Simulation summary

Within DD-PBE0 on HSE06 geometries, the Bi–Te complex (Bi_Si–Te_Si) in elemental silicon-I (charge 0, spin 1/2, about C3v symmetry, nucleus: Bi with 3 Si at 2.62 to 2.63 Å and 1 Te at 3.21 Å, part of the defect, 3.99 Å from the atom with the most spin) (remark: probably depends on the cell's size; rough, as it's sensitive to the k-mesh; the isotropic part lacks core polarization) is found to have a Fermi contact hyperfine coupling of ²⁰⁹Bi of -48.0 MHz and a b for ²⁰⁹Bi (A∥ = a + 2b) of 3.21 MHz. Within r²SCAN on HSE06 geometries, Bi substituting for Si (Bi_Si) in sinoite (disilicon dinitride oxide) (charge 0, spin 1/2, about C1 symmetry, nucleus: Bi with 1 O at 2.10 Å and 3 N at 2.10 to 2.12 Å, part of the defect, 2.1 Å from the atom with the most spin) (remark: the isotropic part lacks core polarization) is found to have a Fermi contact hyperfine coupling of ²⁰⁹Bi of 19183 MHz and a b for ²⁰⁹Bi (A∥ = a + 2b) of 73.2 MHz.